Computed values

r²SCAN run on cubic AlRu₂Nb (110) surface (Fm3̄m, No. 225), 6.4 Å film finished: DOS near EF (about ±0.2 eV) = 0.683 states/eV per atom